DFT results

* a 2-atom Ni cluster on Si(111), with one H on each top Si atom, lowest form found, including any reaction with the surface: rev-vdW-DF2 (remark: the same calculation in r2SCAN+rVV10 missed its lab check; it reacts with the surface, and a lower structure may well be missing) formation energy per atom with respect to bulk metal 1.05 eV